First-principles data

Within r2SCAN meta-GGA, Sc3TaC2 (R-3m) is found to have a flat-surface solar absorptance of 53 %, a localized surface plasmon resonance quality factor −ε1/ε2 at 633 nm of 0.00, a reflectance (633 nm) of 47 %, a light transmittance τv of a layer of thickness 10 nm under daylight illumination of 38 %, a polarization contrast in reflectance at 633 nm of 4 points and a ratio of the second-largest to the largest principal plasma energy of 1.
Ta3Li4Na5S12 (I-42m, No. 121) (start: r²SCAN) was studied in GW (G₀W₀@r2SCAN), where its theoretical VBM–CBM gap equals 4.51 eV.
MgPH (C2, No. 5) was studied in r2SCAN+rVV10, where its volume per atom equals 17.1 A^3/atom.
La2H5 (P6_3/mmc, No. 194) was studied in r2SCAN+rVV10, where its volume per atom equals 13.4 A^3/atom.